Computed values

[r2SCAN+rVV10] ZnEt2 adsorbed on bare Cu2O(111), molecular adsorbate, areal density 0.81 nm⁻² (remark: at best metastable, as a reacted form is lower in r2SCAN+rVV10): d_min(Zn_ads-Cu_surf) = 2.42 Å, d_min(Zn_ads-O_surf) = 2.17 Å, d_min(C_ads-Cu_surf) = 1.98 Å, largest adsorption-induced change in Zn-C bond length = 0.244 Å, largest adsorption-induced change in C-H bond length = 0.019 Å